DFT results

AgIn<sub>2</sub>SbTe<sub>2</sub> (space group Cmc2<sub>1</sub>), Sr at the Ag position, at the defect's most favorable μ limit | r2SCAN+rVV10 with HSE06 band edges | formation energy with Fermi level in mid gap 1.61 eV
Cu<sub>2</sub>HgS<sub>3</sub>SeSn (space group Cm), (11-1) facet, terminated by half a plane of Hg over S | r²SCAN | mean surface energy 0.43 J/m² | mean tensile surface stress averaged over directions -0.3 N/m
BiPSr<sub>3</sub> (space group Pnma), (001) facet, terminated by 2 Sr over Sr, from the bulk band edges | HSE | ionization energy 3.18 eV
As<sub>2</sub>SiTi<sub>3</sub>Zr<sub>3</sub> (space group P-62m), (0001) facet, terminated by Zr<sub>3</sub>Si over Ti<sub>3</sub>As<sub>2</sub> and, on the other side, terminated by Ti<sub>3</sub>As<sub>2</sub> over Zr<sub>3</sub>Si | r²SCAN | mean surface energy 2.16 J/m² | mean tensile surface stress averaged over directions 2.3 N/m
SrIrO4 (space group C2/c), Sr migration by the vacancy mechanism, charge: 2, path: the easiest that leads in all three directions | r2SCAN on a learned potential's paths | migration barrier in all three directions 1.14 eV
BCuS<sub>2</sub> (space group I-42d), Cr at the Cu position | r2SCAN with HSE06 band edges | unpaired electrons (charge +1) 4 | unpaired electrons (charge 0) 5
wurtzite AlN (space group P6<sub>3</sub>mc), Ga–Zn complex (Ga<sub>Al</sub>–Zn<sub>Al</sub>) | r²SCAN | binding energy (positive if they attract) (Ga_Al(0) + Zn_Al(+1) → Ga_Al–Zn_Al(+1)) 0.03 eV | binding energy (positive if they attract) (Ga_Al(0) + Zn_Al(0) → Ga_Al–Zn_Al(0)) 0.02 eV | binding energy (positive if they attract) (Ga_Al(0) + Zn_Al(-1) → Ga_Al–Zn_Al(-1)) -0.02 eV
O<sub>3</sub>SrV (space group P2<sub>1</sub>/m), neutral O vacancy, 2e (0.52, 0.25, 0.12), O-rich environment | r2SCAN+U | change of net moment 0.0 μB
Ti3Si (space group P42/n), (001) surface, ending in Ti (out of TiSi) over Si (out of TiSi) and Ti | r²SCAN | moment within spheres of topmost atoms (Ti) 0.81 μB
Ba3(BO3)P (space group P63/mmc), (0001) surface, ending in half a plane of P over Ba | r²SCAN | surface energy 0.87 J/m2
Cs<sub>2</sub>O<sub>2</sub> (space group Immm), O vacancy | r2SCAN+rVV10 with HSE06 band edges | transition level above valence band (0/-1) 3.19 eV | transition level below conduction band (0/-1) 0.04 eV
MgNb2O4 (space group Pbcm), (110) surface, ending in 2 Nb over 3 O, from the bulk band edges | HSE | ionization energy 4.45 eV
GaPd<sub>2</sub>Zr (space group Fm-3m), (110) facet, terminated by GaPd2Zr over GaPd2Zr | r²SCAN | surface energy 1.44 J/m2
KLaS<sub>2</sub> (space group R-3m), K vacancy | r2SCAN+rVV10 with HSE06 band edges (remark: further charges may be stable) | unpaired electrons (charge +3) 0.00 | unpaired electrons (charge +1) 0.00 | unpaired electrons (charge 0) 1 | unpaired electrons (charge -1) 0.00
Cu<sub>6</sub>Se<sub>8</sub>SnW (space group F-43m), W vacancy | r2SCAN with HSE06 band edges | unpaired electrons (charge 0) 0.00 | unpaired electrons (charge -1) 1
Pb2MgTeO6 (space group Fm-3m), (100) surface, ending in half a plane of Pb2O2 over MgTeO4 | r²SCAN | outer atoms move out from slab middle (O) 0.05 Å | outer atoms move out from slab middle (Pb) -0.32 Å
La2Zn2O5 (space group Pnma), La on Zn's site, site 4c at 0.04 0.25 0.95 | r2SCAN with HSE06 band edges | unpaired electrons (charge +1) 0.00 | unpaired electrons (charge 0) 1 | unpaired electrons (charge -1) 0.00
BN (space group F-43m), vacancy of B next to interstitial H | HSE | binding energy (positive if they attract) (v_B(0) + H_i(+1) → v_B–H_i(+1)) 3.61 eV | binding energy (positive if they attract) (v_B(-1) + H_i(+1) → v_B–H_i(0)) 5.50 eV | binding energy (positive if they attract) (v_B(-2) + H_i(+1) → v_B–H_i(-1)) 6.45 eV
Ag<sub>6</sub>O<sub>20</sub>Te<sub>4</sub>W<sub>3</sub> (space group C2/c), Sb at the Te position, 8f (0.23, 0.37, 0.65), at equilibrium with the competing phases the host would decompose into | r2SCAN with HSE06 band edges (remark: further charges may be stable) | formation energy with Fermi level in mid gap 0.75 eV
MgCd4S5 (space group R3m), interstitial H | r2SCAN+rVV10 with HSE06 band edges | transition level above valence band (+1/-1) 1.82 eV | transition level below conduction band (+1/-1) 0.56 eV
Br<sub>4</sub>IIn (space group C2/c) | r2SCAN+rVV10 | exfoliation energy 7.3 meV/Å² | exfoliation energy 33 meV/atom | exfoliation energy from a better stacking 12.1 meV/Å²
MgHg2Cd2Te5 (space group I-4m2), (100) surface, ending in MgHg2Cd2Te5 over MgHg2Cd2Te5, from the bulk band edges | HSE | ionization energy 5.56 eV
cubic O<sub>3</sub>Y<sub>2</sub>, vacancy–H complex (V<sub>Y</sub>–H<sub>i</sub>) | HSE (remark: the host may rearrange around v_Y–H_i(+2)) | net spin moment (charge +2) 2 μB
cubic Laves phase Al<sub>2</sub>La, (100) facet, terminated by 2 Al over La | r²SCAN | work function 3.75 eV